{"formula": "amorphous In-Ga-Zn oxide (In:Ga:Zn = 1:2:1)", "case": "O atom (of a hydroxyl; neighbours Ga at 1.89 Å (which has 4 O), Ga at 1.97 Å (5 O); H at 0.984 Å; 0.98 Å from the defect) at interstitial H (charge +1; as a hydroxyl; nearest metals Ga at 2.3 Å, Ga at 2.4 Å, In at 2.8 Å, Ga at 2.9 Å and In at 3.0 Å), 1 eV broadening, energy scale calibrated to ZnO's measured peak", "xc": "r²SCAN with a full core hole", "remark": "not checked against measurements; a learned potential made the glass; includes a lasting rearrangement of the glass", "peak cross-section of the O K-edge absorption (1st of 2 peaks) [Mb]": 1.79, "peak cross-section of the O K-edge absorption (2nd of 2 peaks) [Mb]": 0.53}
{"formula": "a-In–Ga–Zn–O with cation ratio In:Ga:Zn = 1:4:1", "case": "mean spectrum of 8 random O atoms, undefected host, quenched structure no. 6, broadening width 1 eV, energies corrected to reproduce the experimental peak in ZnO", "xc": "r²SCAN with half a core hole", "remark": "not checked against measurements; a learned potential made the glass", "peak cross-section of the O K-edge absorption (the only peak) [Mb]": 1.02}
{"formula": "a-In–Ga–Zn–O with cation ratio In:Ga:Zn = 2:1:1", "case": "O atom (neighbours In at 2.10 Å (which has 5 O), In at 2.12 Å (5 O), In at 2.25 Å (6 O), In at 2.41 Å (6 O)), undefected host, quenched structure no. 5, broadening width 1 eV, energies corrected to reproduce the experimental peak in ZnO", "xc": "LAK with a full core hole on r²SCAN geometries", "remark": "not checked against measurements; a learned potential made the glass", "peak cross-section of the O K-edge absorption (1st of 2 peaks) [Mb]": 1.31, "peak cross-section of the O K-edge absorption (2nd of 2 peaks) [Mb]": 0.63}
{"formula": "a-In-Ga-O (cation ratio In:Ga = 1:5)", "case": "O atom (neighbours Ga at 1.89 Å (which has 4 O), Ga at 1.89 Å (4 O), Ga at 1.91 Å (5 O)), undefected host, quenched structure no. 1, broadening width 1 eV, energies corrected to reproduce the experimental peak in ZnO", "xc": "LAK with a full core hole on r²SCAN geometries", "remark": "not checked against measurements; a learned potential made the glass", "peak cross-section of the O K-edge absorption (1st of 4 peaks) [Mb]": 1.25, "peak cross-section of the O K-edge absorption (2nd of 4 peaks) [Mb]": 0.96, "peak cross-section of the O K-edge absorption (3rd of 4 peaks) [Mb]": 0.87, "peak cross-section of the O K-edge absorption (4th of 4 peaks) [Mb]": 0.38}
{"formula": "a-In-Zn-O (cation ratio In:Zn = 2:1)", "case": "O atom (neighbours In at 2.04 Å (which has 5 O), In at 2.16 Å (5 O), In at 2.17 Å (5 O)), undefected host, quenched structure no. 7, broadening width 1 eV, energies corrected to reproduce the experimental peak in ZnO", "xc": "r²SCAN with a full core hole", "remark": "not checked against measurements; a learned potential made the glass", "peak cross-section of the O K-edge absorption (1st of 3 peaks) [Mb]": 1.13, "peak cross-section of the O K-edge absorption (2nd of 3 peaks) [Mb]": 0.94, "peak cross-section of the O K-edge absorption (3rd of 3 peaks) [Mb]": 0.39}
{"formula": "a-In–Ga–Zn–O with cation ratio In:Ga:Zn = 3:1:1", "case": "O atom (neighbours Zn at 2.01 Å (which has 5 O), Zn at 2.07 Å (4 O), In at 2.11 Å (5 O), Zn at 2.13 Å (5 O)), undefected host, quenched structure no. 8, broadening width 1 eV, energies corrected to reproduce the experimental peak in ZnO", "xc": "r²SCAN with half a core hole", "remark": "not checked against measurements; a learned potential made the glass", "peak cross-section of the O K-edge absorption (1st of 4 peaks) [Mb]": 1.15, "peak cross-section of the O K-edge absorption (2nd of 4 peaks) [Mb]": 0.78, "peak cross-section of the O K-edge absorption (3rd of 4 peaks) [Mb]": 0.51, "peak cross-section of the O K-edge absorption (4th of 4 peaks) [Mb]": 0.53}
{"formula": "InGaZnO4 (amorphous, low density, 4.75 g/cm³)", "case": "O atom (neighbours Zn at 1.91 Å (which has 3 O), In at 2.10 Å (5 O), In at 2.10 Å (4 O); 2.87 Å from the defect) at an O vacancy (charge 0; the missing O was bonded to 2 In, 1 Ga and 1 Zn; nearest metals Zn at 1.8 Å, Ga at 1.9 Å, In at 2.6 Å, In at 2.6 Å and Ga at 3.3 Å), broadening of 1 eV, energy axis shifted so the ZnO peak matches experiment", "xc": "r²SCAN with half a core hole", "remark": "not checked against measurements; a learned potential made the glass", "peak cross-section of the O K-edge absorption (1st of 4 peaks) [Mb]": 1.38, "peak cross-section of the O K-edge absorption (2nd of 4 peaks) [Mb]": 0.72, "peak cross-section of the O K-edge absorption (3rd of 4 peaks) [Mb]": 0.56, "peak cross-section of the O K-edge absorption (4th of 4 peaks) [Mb]": 0.64}
{"formula": "amorphous In-Zn oxide (In:Zn = 1:5)", "case": "O atom (neighbours Zn at 1.89 Å (which has 4 O), Zn at 1.95 Å (4 O), Zn at 1.98 Å (4 O), Zn at 2.05 Å (4 O); 3.9 Å from the defect) at an O vacancy (charge +2; the missing O was bonded to 2 In and 2 Zn; nearest metals In at 2.2 Å, Zn at 2.2 Å, In at 2.4 Å, Zn at 2.5 Å and Zn at 3.2 Å), 1 eV broadening, energy scale calibrated to ZnO's measured peak", "xc": "r²SCAN with a full core hole", "remark": "not checked against measurements; a learned potential made the glass; the structure isn't a minimum in HSE06", "peak cross-section of the O K-edge absorption (1st of 2 peaks) [Mb]": 1.17, "peak cross-section of the O K-edge absorption (2nd of 2 peaks) [Mb]": 0.41}
{"formula": "a-In-Ga-O (cation ratio In:Ga = 2:1)", "case": "O atom (neighbours Ga at 1.91 Å (which has 5 O), In at 2.06 Å (6 O), In at 2.14 Å (6 O)), undefected host, quenched structure no. 7, broadening width 1 eV, energies corrected to reproduce the experimental peak in ZnO", "xc": "r²SCAN with half a core hole", "remark": "not checked against measurements; a learned potential made the glass", "peak cross-section of the O K-edge absorption (1st of 3 peaks) [Mb]": 1.00, "peak cross-section of the O K-edge absorption (2nd of 3 peaks) [Mb]": 0.90, "peak cross-section of the O K-edge absorption (3rd of 3 peaks) [Mb]": 0.93}
{"formula": "a-Ga-Zn-O (cation ratio Ga:Zn = 1:2)", "case": "O atom (neighbours Zn at 1.93 Å (which has 4 O), Zn at 1.94 Å (4 O), Zn at 1.96 Å (4 O), Zn at 2.05 Å (5 O); 2.56 Å from the defect) at an O vacancy (charge 0; the missing O was bonded to 1 Ga and 3 Zn; nearest metals Ga at 1.4 Å, Zn at 1.6 Å, Zn at 2.2 Å, Zn at 2.3 Å and Zn at 3.2 Å), broadening of 1 eV, energy axis shifted so the ZnO peak matches experiment", "xc": "LAK with a full core hole on r²SCAN geometries", "remark": "not checked against measurements; a learned potential made the glass", "peak cross-section of the O K-edge absorption (1st of 2 peaks) [Mb]": 1.04, "peak cross-section of the O K-edge absorption (2nd of 2 peaks) [Mb]": 0.48}
{"formula": "amorphous In2O3", "case": "O atom (neighbours In at 2.15 Å (which has 5 O), In at 2.16 Å (6 O), In at 2.18 Å (6 O), In at 2.42 Å (5 O); 2.75 Å from the defect) at an O vacancy (charge 0; the missing O was bonded to 4 In; nearest metals In at 1.8 Å, In at 1.9 Å, In at 2.2 Å, In at 2.9 Å and In at 3.5 Å), 1 eV broadening, energy scale calibrated to ZnO's measured peak", "xc": "r²SCAN with half a core hole", "remark": "not checked against measurements; a learned potential made the glass; it may ionize in a larger cell", "peak cross-section of the O K-edge absorption (1st of 2 peaks) [Mb]": 1.09, "peak cross-section of the O K-edge absorption (2nd of 2 peaks) [Mb]": 1.02}
{"formula": "amorphous In-Ga-Zn oxide (In:Ga:Zn = 5:1:6)", "case": "O atom (neighbours Zn at 1.96 Å (which has 4 O), Zn at 1.98 Å (4 O), Zn at 2.03 Å (5 O), In at 2.14 Å (5 O)), defect-free, quenched sample 7, 1 eV broadening, energy scale calibrated to ZnO's measured peak", "xc": "r²SCAN with a full core hole", "remark": "not checked against measurements; a learned potential made the glass", "peak cross-section of the O K-edge absorption (1st of 2 peaks) [Mb]": 1.51, "peak cross-section of the O K-edge absorption (2nd of 2 peaks) [Mb]": 0.57}
{"formula": "a-In–Ga–Zn–O with cation ratio In:Ga:Zn = 3:2:1", "case": "O atom (neighbours Zn at 1.90 Å (which has 4 O), Zn at 1.99 Å (4 O), In at 2.14 Å (6 O), In at 2.42 Å (6 O)), undefected host, quenched structure no. 7, broadening width 1 eV, energies corrected to reproduce the experimental peak in ZnO", "xc": "r²SCAN with a full core hole", "remark": "not checked against measurements; a learned potential made the glass", "peak cross-section of the O K-edge absorption (1st of 3 peaks) [Mb]": 1.05, "peak cross-section of the O K-edge absorption (2nd of 3 peaks) [Mb]": 0.68, "peak cross-section of the O K-edge absorption (3rd of 3 peaks) [Mb]": 0.60}
{"formula": "a-In–Ga–Zn–O with cation ratio In:Ga:Zn = 3:1:2", "case": "O atom (of a hydroxyl; neighbours In at 2.08 Å (which has 6 O), In at 2.13 Å (6 O), Zn at 2.15 Å (5 O); H at 1.005 Å; 1.01 Å from the defect) at interstitial H (charge +1; as a hydroxyl; nearest metals In at 2.5 Å, Ga at 2.5 Å, In at 2.6 Å, In at 2.7 Å and Zn at 2.8 Å), broadening of 1 eV, energy axis shifted so the ZnO peak matches experiment", "xc": "LAK with a full core hole on r²SCAN geometries", "remark": "not checked against measurements; a learned potential made the glass", "peak cross-section of the O K-edge absorption (1st of 3 peaks) [Mb]": 0.59, "peak cross-section of the O K-edge absorption (2nd of 3 peaks) [Mb]": 1.47, "peak cross-section of the O K-edge absorption (3rd of 3 peaks) [Mb]": 0.80}
{"formula": "a-In–Ga–Zn–O with cation ratio In:Ga:Zn = 2:3:1", "case": "mean spectrum of 8 random O atoms, undefected host, quenched structure no. 8, broadening width 1 eV, energies corrected to reproduce the experimental peak in ZnO", "xc": "r²SCAN with half a core hole", "remark": "not checked against measurements; a learned potential made the glass", "peak cross-section of the O K-edge absorption (1st of 2 peaks) [Mb]": 0.96, "peak cross-section of the O K-edge absorption (2nd of 2 peaks) [Mb]": 0.99}
{"formula": "amorphous In-Zn oxide (In:Zn = 1:3)", "case": "O atom (neighbours Zn at 1.92 Å (which has 4 O), Zn at 1.94 Å (4 O), Zn at 1.95 Å (4 O), Zn at 2.19 Å (4 O)), defect-free, quenched sample 6, 1 eV broadening, energy scale calibrated to ZnO's measured peak", "xc": "LAK with a full core hole on r²SCAN geometries", "remark": "not checked against measurements; a learned potential made the glass", "peak cross-section of the O K-edge absorption (1st of 4 peaks) [Mb]": 0.95, "peak cross-section of the O K-edge absorption (2nd of 4 peaks) [Mb]": 0.95, "peak cross-section of the O K-edge absorption (3rd of 4 peaks) [Mb]": 0.52, "peak cross-section of the O K-edge absorption (4th of 4 peaks) [Mb]": 0.48}
{"formula": "a-In–Ga–Zn–O with cation ratio In:Ga:Zn = 1:1:2", "case": "O atom (neighbours Zn at 1.92 Å (which has 4 O), Zn at 1.95 Å (4 O), In at 2.02 Å (5 O)), undefected host, quenched structure no. 5, broadening width 1 eV, energies corrected to reproduce the experimental peak in ZnO", "xc": "LAK with a full core hole on r²SCAN geometries", "remark": "not checked against measurements; a learned potential made the glass", "peak cross-section of the O K-edge absorption (1st of 4 peaks) [Mb]": 0.66, "peak cross-section of the O K-edge absorption (2nd of 4 peaks) [Mb]": 0.65, "peak cross-section of the O K-edge absorption (3rd of 4 peaks) [Mb]": 0.72, "peak cross-section of the O K-edge absorption (4th of 4 peaks) [Mb]": 0.45}
{"formula": "amorphous In-Ga-Zn oxide (In:Ga:Zn = 2:1:2)", "case": "O atom (neighbours Zn at 1.93 Å (which has 4 O), In at 2.04 Å (5 O), In at 2.20 Å (6 O)), defect-free, quenched sample 6, 1 eV broadening, energy scale calibrated to ZnO's measured peak", "xc": "LAK with a full core hole on r²SCAN geometries", "remark": "not checked against measurements; a learned potential made the glass", "peak cross-section of the O K-edge absorption (1st of 5 peaks) [Mb]": 0.85, "peak cross-section of the O K-edge absorption (2nd of 5 peaks) [Mb]": 0.84, "peak cross-section of the O K-edge absorption (3rd of 5 peaks) [Mb]": 0.50, "peak cross-section of the O K-edge absorption (4th of 5 peaks) [Mb]": 0.39, "peak cross-section of the O K-edge absorption (5th of 5 peaks) [Mb]": 0.44}
{"formula": "amorphous In-Ga-Zn oxide (In:Ga:Zn = 10:1:1)", "case": "O atom (neighbours In at 2.07 Å (which has 5 O), In at 2.12 Å (5 O), In at 2.18 Å (6 O), In at 2.22 Å (6 O)), defect-free, quenched sample 6, 1 eV broadening, energy scale calibrated to ZnO's measured peak", "xc": "r²SCAN with half a core hole", "remark": "not checked against measurements; a learned potential made the glass", "peak cross-section of the O K-edge absorption (1st of 4 peaks) [Mb]": 1.19, "peak cross-section of the O K-edge absorption (2nd of 4 peaks) [Mb]": 0.91, "peak cross-section of the O K-edge absorption (3rd of 4 peaks) [Mb]": 0.88, "peak cross-section of the O K-edge absorption (4th of 4 peaks) [Mb]": 0.76}
{"formula": "a-In–Ga–Zn–O with cation ratio In:Ga:Zn = 2:1:3", "case": "O atom (neighbours Ga at 1.82 Å (which has 4 O), Zn at 1.99 Å (4 O), Zn at 2.04 Å (5 O), Zn at 2.23 Å (5 O)), undefected host, quenched structure no. 5, broadening width 1 eV, energies corrected to reproduce the experimental peak in ZnO", "xc": "r²SCAN with half a core hole", "remark": "not checked against measurements; a learned potential made the glass", "peak cross-section of the O K-edge absorption (1st of 3 peaks) [Mb]": 1.35, "peak cross-section of the O K-edge absorption (2nd of 3 peaks) [Mb]": 1.12, "peak cross-section of the O K-edge absorption (3rd of 3 peaks) [Mb]": 0.50}
{"formula": "a-In-Zn-O (cation ratio In:Zn = 5:1)", "case": "O atom (neighbours In at 2.10 Å (which has 5 O), In at 2.18 Å (5 O), In at 2.33 Å (6 O)), defect-free, quenched sample 1, rearranged to a lower-energy structure, broadened by 1 eV, energy axis aligned to the experimental ZnO peak", "xc": "r²SCAN with a full core hole", "remark": "not checked against measurements; a learned potential made the glass", "peak cross-section of the O K-edge absorption (1st of 3 peaks) [Mb]": 1.05, "peak cross-section of the O K-edge absorption (2nd of 3 peaks) [Mb]": 0.63, "peak cross-section of the O K-edge absorption (3rd of 3 peaks) [Mb]": 0.38}
{"formula": "a-In-Ga-O (cation ratio In:Ga = 1:1)", "case": "O atom (neighbours Ga at 2.00 Å (which has 4 O), In at 2.15 Å (5 O), In at 2.24 Å (6 O), In at 2.39 Å (6 O); 2.19 Å from the defect) at an O vacancy (charge +2; the missing O was bonded to 1 In and 3 Ga; nearest metals Ga at 2.2 Å, Ga at 2.3 Å, Ga at 2.3 Å, In at 2.7 Å and Ga at 3.0 Å), broadening of 1 eV, energy axis shifted so the ZnO peak matches experiment", "xc": "LAK with a full core hole on r²SCAN geometries", "remark": "not checked against measurements; a learned potential made the glass", "peak cross-section of the O K-edge absorption (1st of 3 peaks) [Mb]": 1.39, "peak cross-section of the O K-edge absorption (2nd of 3 peaks) [Mb]": 0.49, "peak cross-section of the O K-edge absorption (3rd of 3 peaks) [Mb]": 0.74}
{"formula": "a-Ga-Zn-O (cation ratio Ga:Zn = 1:1)", "case": "O atom (neighbours Ga at 1.94 Å (which has 4 O), Zn at 2.01 Å (4 O), Zn at 2.04 Å (4 O), Ga at 2.14 Å (4 O); 2.61 Å from the defect) at an O vacancy (charge 0; the missing O was bonded to 3 Ga; nearest metals Ga at 1.6 Å, Ga at 1.7 Å, Ga at 2.4 Å, Zn at 3.0 Å and Zn at 3.4 Å), broadening of 1 eV, energy axis shifted so the ZnO peak matches experiment", "xc": "r²SCAN with half a core hole", "remark": "not checked against measurements; a learned potential made the glass", "peak cross-section of the O K-edge absorption (1st of 2 peaks) [Mb]": 1.45, "peak cross-section of the O K-edge absorption (2nd of 2 peaks) [Mb]": 0.82}
{"formula": "a-Ga-Zn-O (cation ratio Ga:Zn = 5:1)", "case": "O atom (neighbours Ga at 1.84 Å (which has 4 O), Ga at 1.87 Å (4 O), Ga at 1.97 Å (5 O); 3.14 Å from the defect) at an O vacancy (charge +2; the missing O was bonded to 3 Ga; nearest metals Ga at 1.5 Å, Ga at 2.0 Å, Ga at 2.8 Å, Ga at 3.0 Å and Ga at 3.4 Å), broadening of 1 eV, energy axis shifted so the ZnO peak matches experiment", "xc": "r²SCAN with a full core hole", "remark": "not checked against measurements; a learned potential made the glass", "peak cross-section of the O K-edge absorption (1st of 3 peaks) [Mb]": 1.15, "peak cross-section of the O K-edge absorption (2nd of 3 peaks) [Mb]": 0.96, "peak cross-section of the O K-edge absorption (3rd of 3 peaks) [Mb]": 0.79}
{"formula": "a-In-Zn-O (cation ratio In:Zn = 1:1)", "case": "O atom (neighbours Zn at 1.98 Å (which has 4 O), Zn at 1.99 Å (4 O), Zn at 2.04 Å (4 O), In at 2.24 Å (5 O)), undefected host, quenched structure no. 7, broadening width 1 eV, energies corrected to reproduce the experimental peak in ZnO", "xc": "LAK with a full core hole on r²SCAN geometries", "remark": "not checked against measurements; a learned potential made the glass", "peak cross-section of the O K-edge absorption (1st of 3 peaks) [Mb]": 1.14, "peak cross-section of the O K-edge absorption (2nd of 3 peaks) [Mb]": 0.85, "peak cross-section of the O K-edge absorption (3rd of 3 peaks) [Mb]": 0.38}
{"formula": "amorphous In-Ga-Zn oxide (In:Ga:Zn = 1:3:6)", "case": "O atom (neighbours Ga at 1.83 Å (which has 4 O), Zn at 1.93 Å (4 O), Zn at 1.93 Å (4 O)), defect-free, quenched sample 7, 1 eV broadening, energy scale calibrated to ZnO's measured peak", "xc": "LAK with a full core hole on r²SCAN geometries", "remark": "not checked against measurements; a learned potential made the glass", "peak cross-section of the O K-edge absorption (1st of 2 peaks) [Mb]": 0.87, "peak cross-section of the O K-edge absorption (2nd of 2 peaks) [Mb]": 1.10}
{"formula": "a-In-Ga-O (cation ratio In:Ga = 1:2)", "case": "O atom (neighbours Ga at 1.86 Å (which has 4 O), Ga at 2.12 Å (5 O), In at 2.18 Å (6 O), In at 2.20 Å (6 O)), undefected host, quenched structure no. 1, broadening width 1 eV, energies corrected to reproduce the experimental peak in ZnO", "xc": "r²SCAN with half a core hole", "remark": "not checked against measurements; a learned potential made the glass", "peak cross-section of the O K-edge absorption (1st of 3 peaks) [Mb]": 1.43, "peak cross-section of the O K-edge absorption (2nd of 3 peaks) [Mb]": 0.89, "peak cross-section of the O K-edge absorption (3rd of 3 peaks) [Mb]": 0.62}